Calculated properties

## HoNi6Pt24Pb in Pm-3m
r2SCAN results
formation enthalpy: -0.19 eV atom⁻¹

## HfSi2N4 in R-3m
r2SCAN results
formation enthalpy: -1.26 eV atom⁻¹

## NbNiBa2O6 in P6_3/mmc
r2SCAN+U results
computed smallest direct gap: 1.68 eV

## Gd8Si4O19(10-1) surface in P2_1
r2SCAN results
surface formation energy: 1.04 J m⁻²

## MnNa3O4 in Pmn2_1, He interstitial defect
r2SCAN results
total magnetic moment of the cell with one extra He atom relative to the pristine cell: 0.00 Bohr magnetons

## Ga15PbSnSb15 in Cm
r2SCAN+rVV10 results
volume: 29.1 Å³/atom

## ReVN3(001) surface in Cmcm
r2SCAN results
surface formation energy: 1.67 J m⁻²

## CrZrNb10Te16 in Pm
r2SCAN results
volume: 27.0 Å³/atom